Computed values

Task: estimate the LDA on r²SCAN+rVV10 geometries result for a free-standing (111)-cut slab of Pbca TiO2 (brookite) containing 6 layers of metal atoms (orientation given in the axes of a 9.2 × 5.4 × 5.1 Å cell, both faces clean) (remark: not checked against measurements; these methods wrongly put other TiO2 phases below rutile).
Answer: E − E_bulk(rutile, P42/mnm) 182.9 meV per cation and E_bulk(parent crystal) − E_bulk(rutile, P42/mnm) -31.7 meV per cation